[DFT-r2SCAN] Pd3Pt9Al4 (Amm2) (remark: doubtful: it includes the strain energy of another functional's geometry): mixing enthalpy with respect to P4/mbm Pt3Al and P4/mbm Pd3Al = -6.821 meV/atom